When CuN3Si2 (Imm2) is calculated with HSE06, the calculated direct band gap is 3.40 eV.
We ran HSE06 on YCuZn3Te5 (P3m1) and found that its calculated direct band gap is 1.77 eV.
When the rubidium lanthanum hafnium oxide RbLaHf2O6 (R3) is calculated with HSEsol, the calculated direct band gap is 5.60 eV and the density ρ is 8.20 g cm⁻³.
When KIOF4 (Pm) is calculated with r2SCAN, the calculated direct band gap is 5.58 eV.
We ran HSE06 on CuInP2S6 (P31c) and found that its calculated direct band gap is 2.48 eV.
We ran HSE06 on the actinium tin iodide Ac2SnI2 (R-3m) and found that its calculated direct band gap is 0.82 eV.
We ran HSE06 on the lithium silver sulfide LiAgS (Fddd) and found that its calculated direct band gap is 2.22 eV.
When the zinc indium selenide ZnIn2Se4 (I-4) is calculated with HSE06, the calculated direct band gap is 1.95 eV. In experiments on it, the smallest direct gap is 1.82 eV (thiogallate, 300 K, optical).
We ran HSE06 on CsLaAc4Bi4S2 (P-3m1) and found that its calculated direct band gap is 0.81 eV.
We ran HSEsol on BaGeO6Te (P312) and found that its calculated direct band gap is 5.41 eV, its density ρ is 5.60 g cm⁻³ and its formation energy with respect to competing phases is -56 meV per atom.
When the lanthanum niobium oxide LaNb3O6 (R32) is calculated with r2SCAN, the calculated direct band gap is 1.70 eV.
We ran HSE06 on AlPS4 (P222) and found that its calculated direct band gap is 3.98 eV.